Simulation summary

PET-MAD-S 1.6+D3(BJ) (machine-learned potential) predicts that In2GaAl2Sb5 (No. 44) has a Debye temperature from elastic wave velocities of 225.8 K.
In the lab, VN (B1, Fm-3m) shows a Debye temperature of 420 K (calorimetric, computed per mole of metal atoms only, low-temperature specific heat). DFT-PBEsol predicts that WC-type VN (P-6m2) has a Debye temperature from elastic wave velocities of 1066 K.
DFT-PBEsol gives InGaBAs3 (No. 44) a Debye temperature from elastic wave velocities of 327.2 K.
PET-OMAD-S (machine-learned potential) predicts that Hg3PbS4 (No. 215) has a Debye temperature from elastic wave velocities of 110.5 K.